Simulation summary

formula & symmetry & case & theory & maximum host-atom displacement Δr$_{max}$ [Å] \\
\hline
monoclinic BaSrGeO$_4$ & P2$_1$/m & neutral barium self-interstitial, 28-atom cell & HSE06 & 1.302 \\
US2O9 & P-1 & neutral Cu interstitial, 24-atom cell & PBEsol & 0.525 \\
rhombohedral Ga$_2$Al$_2$BAs$_5$ & R3m & neutral arsenic self-interstitial, 40-atom cell & r²SCAN & 0.758 \\
tetragonal Au$_4$Al$_3$ & I4/mmm & neutral carbon at an interstitial site, 35-atom cell & r²SCAN & 1.139 \\
monoclinic HgZn$_2$SeTe$_2$ & Pm & neutral hydrogen at an interstitial site, 24-atom cell & r²SCAN & 1.228 \\
trigonal CdZn$_5$Te$_6$ & P3m1 & neutral zinc self-interstitial, 36-atom cell & r²SCAN & 0.125 \\
Ti4MoSi3 & Cmmm & neutral H interstitial, 32-atom cell & r²SCAN & 0.232 \\
orthorhombic Ta$_2$MoVS$_8$ & Pmm2 & neutral hydrogen at an interstitial site, 24-atom cell & r²SCAN+D3(BJ) & 0.158 \\
hexagonal HfMoN$_2$ & P-6m2 & neutral boron at an interstitial site, 32-atom cell & r²SCAN & 1.468 \\
hexagonal URhGa & P-62m & neutral uranium self-interstitial, 27-atom cell & PBEsol & 1.315 \\
K3ScCl6 & R-3 & neutral Cl vacancy, 30-atom cell & PBEsol & 2.337 \\
monoclinic Ag$_4$GaSn & C2/m & neutral silver self-interstitial, 24-atom cell & r²SCAN & 2.274 \\